{"formula": "(H3O)HSO4", "sg": "P212121, orthorhombic", "xc": "r2SCAN + spin-orbit coupling", "r2SCAN gap with the coupling [eV]": 6.71}
{"formula": "Mg2In2S5", "sg": "R3m, rhombohedral", "xc": "r2SCAN + spin-orbit coupling", "r2SCAN gap with the coupling [eV]": 1.43}
{"formula": "Ga2Se5", "sg": "C2/m, monoclinic", "xc": "r2SCAN + spin-orbit coupling", "r2SCAN gap with the coupling [eV]": 1.40}
{"formula": "ScAl(BO3)2", "sg": "R-3", "xc": "r2SCAN + spin-orbit coupling", "r2SCAN gap with the coupling [eV]": 4.97}